## titanium ruthenium silicide TiRu4Si3 (Pmmm, #47)
r2SCAN results
Re(ε) at 633 nm: 18
absorptive part ε2 of the complex permittivity for 633 nm light: 19

## barium cobalt tantalum oxide Ba4CoTa10O30 (Imm2, #44)
r2SCAN+U shifted to the HSE06 gap results
RI at 589 nm (along a): 2.20
refractive index at 589 nm for light polarized along b: 2.15
c-axis refractive index at 589 nm: 2.17